Computed values

Within DFT (r2SCAN), rhombohedral Mn3Cu3Ga2 (space group R3m) is found to have a volume per atom of 13 Å³/atom.

Within DFT (r2SCAN), monoclinic Zn16Si16Sb31N(111) (space group C2) (remark: may be polar) is found to have a specific surface energy of 0.7 J/m^2.

A neutral Sr vacancy in SrPd2In5 (space group Immm) was studied in DFT (r2SCAN), where its change in net spin moment caused by a single vacancy equals 0.00 μ_B.

Within r²SCAN+rVV10, BaLa2O4 (space group Pnma) is found to have a mass per unit volume of 6.45 g/cm³, an energy above the convex hull of competing phases of -12 meV atom⁻¹ and an E_coh of 6.65 eV/atom.

Pd13Ga2 (space group P-1) was studied in DFT (r2SCAN), where its mass per unit volume equals 11.40 g/cm³, its energy above the convex hull of competing phases equals 24 meV atom⁻¹, its E_coh equals 4.19 eV/atom and its D(E_F) equals 1.12 per eV per atom.

Within RPBE, the (110) surface of Fe9Co7 (space group Pm-3m) is found to have a specific surface energy of 2.1 J/m^2.

LaPdIn (space group P-62m) was studied in DFT (r2SCAN), where its volume per atom equals 24 Å³/atom.

Cu on In's site in calcite-type InBO3 (space group R-3c) was studied in r²SCAN, against HSE06's band edges, where its donor transition level below the conduction band minimum equals 4.33 eV, its E_A − E_V equals 2.19 eV and its depth ΔE of the deepest defect level from the closer of E_c and E_v equals 2.19 eV.

triclinic Cu3ZnV4O14 (space group P1) was studied in r²SCAN+U, where its ΔH_f equals -1.9 eV/atom.

Within the study of adsorption in HSE06+D4 (starting from r²SCAN's structures), rocksalt ScN(100) is found to have an O adsorption energy (HSE06+D4) of 1.17 eV.

orthorhombic MnFeSi (space group Pnma) was studied in DFT (r2SCAN), where its shear modulus of elasticity equals 83 GPa and its Young modulus equals 214 GPa.

Within DFT (r2SCAN), D019 Mn3Ga (space group P63/mmc) is found to have a shear modulus of elasticity of 62 GPa and a Young modulus of 149 GPa.

triclinic MnIn15Se16S8 (space group P1) was studied in r²SCAN+rVV10, where its theoretical bandgap energy equals 0.4 eV.

Within r²SCANh, monoclinic Sr7Mg16NiP16 (space group Cm) is found to have a magnetic moment of 0.0 Bohr magnetons per atom.

Within HSE06, as a correction to r²SCAN, normal spinel MgAl2O4(100) is found to have an electron affinity χ calculated with HSE06 of 0.18 eV and an IP (HSE06) of 7.39 eV.

Within DFT (r2SCAN), V_In[0] in cubic InSn7 (space group P-43m) (In-rich) is found to have an E_form of 2.0 eV.